| Compound | Theory | Remark | Result |
|---|---|---|---|
| bcc Nb(110) deposited on hexagonal WS2(0001) | r2SCAN+rVV10 with HSE06 band edges | this method failed a lab check: a barrier's change between two metals on one substrate | barrier height Φ_Bn 0.63 eV; barrier height Φ_Bp 0.87 eV |
| Sc(0001) deposited on β-YF3-structured YF3(010) | r2SCAN+rVV10 | this method failed a lab check: a work of adhesion's change between two substrates | work of separation W_sep 0.96 J/m2; adhesion energy W_ad (capped at twice the metal's surface energy) 0.96 J/m2; contact angle 111 degrees |
| β-WP2(010) deposited on monoclinic ZrS3(001) | r2SCAN+rVV10 with HSE06 band edges | this method failed a lab check: a barrier's change between two metals on one substrate | barrier height Φ_Bn 0.37 eV; barrier height Φ_Bp 1.60 eV |
| 6H-SiC(000-1) contacted by VSi2 | r2SCAN with HSE06 band edges | this method failed its lab check | barrier height Φ_Bn 1.54 eV; barrier height Φ_Bp 1.37 eV |